Computed values

compound	case	theory	remark	result
Si(110) with an overlayer of SiO2	Si atom (bonded to 3 O at 1.62 to 1.63 Å and 1 Si at 2.55 Å; 1.3 Å from the defect's centre; 5.3 Å into the amorphous SiO2 from the interface) at an O vacancy (charge 0; 5.5 Å into the amorphous SiO2 from the interface) in a stack	PBEsol ΔSCF on HSE06 geometries	atoms' shifts narrowly missed their lab check; one small model of the interface; the frozen core made Si's shifts 12% too large in test molecules; includes this model's interface dipole	core-level Si 2p binding-energy shift (relative to the mean line inside the Si without the defect) 3.27 eV; initial-state part of the Si 2p shift (relative to the mean line inside the Si without the defect) 1.47 eV; final-state (screening) part of the Si 2p shift (relative to the mean line inside the Si without the defect) 1.80 eV
Si	As–Ga defect pair (As_Si–Ga_Si), charge 0, atom: Si with 3 Si at 2.35 to 2.36 Å and 1 As at 2.40 Å, 2.4 Å from the defect	PBEsol ΔSCF on r²SCAN geometries	such values missed their lab check; one k-point can split like atoms by about 0.3 eV; the frozen core may make Si's shifts 10 to 20% too large	core-level Si 2p binding-energy shift (relative to the perfect crystal) 0.40 eV
nitrided SiO2/4H-SiC(11-20)	Si atom (bonded to 3 O at 1.61 to 1.65 Å and 1 C at 1.91 Å; 0.7 Å into the amorphous SiO2 from the interface) in a stack	PBEsol ΔSCF on HSE06 geometries	atoms' shifts narrowly missed their lab check; one small model of the interface; the frozen core made Si's shifts 12% too large in test molecules; includes this model's interface dipole	core-level Si 2p binding-energy shift (relative to the mean line inside the 4H-SiC) 1.82 eV; initial-state part of the Si 2p shift (relative to the mean line inside the 4H-SiC) 0.96 eV; final-state (screening) part of the Si 2p shift (relative to the mean line inside the 4H-SiC) 0.86 eV